Crystal; System; Functional; Remark; Result
isolated TiO2(101) slab of 6 cation layers cleaved from bulk anatase (I41/amd); p(2×1), clean surfaces, 1 Y on Ti sites plus 1 H interstitial per 39 Å², dopants in the central layers; r2SCAN+rVV10; not checked against measurements; "layer-resolved mean bond-vector change on doping, cation layer 1 from either surface, face-averaged 0.03 angstrom; layer-resolved mean bond-vector change on doping, cation layer 2 from either surface, face-averaged 0.07 angstrom; layer-resolved mean bond-vector change on doping, cation layer 3 from either surface, face-averaged 0.14 angstrom"
a free-standing (101) film of 6 cation layers cut from tetragonal (P42/nmc) ZrO2; indexed on a 3.6 × 3.6 × 5.2 Å cell, bare, doped with 1 Sn for Zr per 45 Å² cell, dopants in the middle layers; r2SCAN+rVV10; not checked against measurements; "layer-resolved mean bond-vector change on doping, cation layer 1 from either surface, face-averaged 0.07 angstrom; layer-resolved mean bond-vector change on doping, cation layer 2 from either surface, face-averaged 0.06 angstrom; layer-resolved mean bond-vector change on doping, cation layer 3 from either surface, face-averaged 0.09 angstrom"
a free-standing (101) film of 6 cation layers cut from tetragonal (P42/nmc) Hf0.5Zr0.5O2; indexed on a 3.6 × 3.6 × 5.2 Å cell, Hf and Zr in alternate planes, bare, doped with 2 La for Hf and 1 O vacancy per 45 Å² cell, dopants in the outermost cation layer; r2SCAN+rVV10; "not checked against measurements; the doped film is only metastable"; "mean doping-induced bond-vector change in cation layer 1 from the dopant-side face 0.45 angstrom; mean doping-induced bond-vector change in cation layer 2 from the dopant-side face 0.43 angstrom; mean doping-induced bond-vector change in cation layer 3 from the dopant-side face 0.10 angstrom; mean doping-induced bond-vector change in cation layer 4 from the dopant-side face 0.03 angstrom; mean doping-induced bond-vector change in cation layer 5 from the dopant-side face 0.01 angstrom; mean doping-induced bond-vector change in cation layer 6 from the dopant-side face 0.01 angstrom"
a free-standing (100) film of 6 cation layers cut from polar orthorhombic (Pca21) ZrO2; polar axis c, 1×2 cell, bare, doped with 2 Ga for Zr and 1 O vacancy per 51 Å² cell, dopants in the outermost cation layer; r2SCAN+rVV10; "not checked against measurements; the doped film is only metastable"; "mean doping-induced bond-vector change in cation layer 1 from the dopant-side face 0.63 angstrom; mean doping-induced bond-vector change in cation layer 2 from the dopant-side face 0.14 angstrom; mean doping-induced bond-vector change in cation layer 3 from the dopant-side face 0.05 angstrom; mean doping-induced bond-vector change in cation layer 4 from the dopant-side face 0.01 angstrom; mean doping-induced bond-vector change in cation layer 5 from the dopant-side face 0.01 angstrom; mean doping-induced bond-vector change in cation layer 6 from the dopant-side face 0.00 angstrom"
isolated slab of 6 cation layers cleaved from bulk rutile TiO2 (P42/mnm) along the (110) plane; 2×1 surface cell, unpassivated surfaces, 2 Sc_Ti and 1 V_O per 38 Å² supercell, dopants in the central layers of the slab; r2SCAN+rVV10; not checked against measurements; "layer-resolved mean bond-vector change on doping, cation layer 1 from either surface, face-averaged 0.03 angstrom; layer-resolved mean bond-vector change on doping, cation layer 2 from either surface, face-averaged 0.06 angstrom; layer-resolved mean bond-vector change on doping, cation layer 3 from either surface, face-averaged 0.32 angstrom"
isolated slab of 6 cation layers cleaved from bulk rutile GeO2 (P42/mnm) along the (110) plane; dopants in the second cation layer: 2 Al for Ge and 1 O vacancy in a bare 2×1 cell of 36 Å²; r2SCAN+rVV10; not checked against measurements; "mean doping-induced bond-vector change in cation layer 1 from the dopant-side face 0.36 angstrom; mean doping-induced bond-vector change in cation layer 2 from the dopant-side face 0.27 angstrom; mean doping-induced bond-vector change in cation layer 3 from the dopant-side face 0.07 angstrom; mean doping-induced bond-vector change in cation layer 4 from the dopant-side face 0.03 angstrom; mean doping-induced bond-vector change in cation layer 5 from the dopant-side face 0.01 angstrom; mean doping-induced bond-vector change in cation layer 6 from the dopant-side face 0.01 angstrom"
vacuum-separated Hf0.5Zr0.5O2 (111) slab containing 6 cation planes and constructed from the non-centrosymmetric orthorhombic structure (space group Pca2_1); polar axis c, Hf and Zr in alternate planes, with 1 × (OH⁻ added on the positive face and H⁺ added on the negative face), doped with 2 Y for Hf and 1 O vacancy per 45 Å² cell, dopants in the outermost cation layer at the polarization's negative face; r2SCAN+rVV10; "not checked against measurements; includes a lasting rearrangement of the host"; "mean change on doping in the bond vectors of cation layer 1, counted from the polarization's positive face 0.00 angstrom; mean change on doping in the bond vectors of cation layer 2, counted from the polarization's positive face 0.00 angstrom; mean change on doping in the bond vectors of cation layer 3, counted from the polarization's positive face 0.01 angstrom; mean change on doping in the bond vectors of cation layer 4, counted from the polarization's positive face 0.02 angstrom; mean change on doping in the bond vectors of cation layer 5, counted from the polarization's positive face 0.11 angstrom; mean change on doping in the bond vectors of cation layer 6, counted from the polarization's positive face 0.65 angstrom"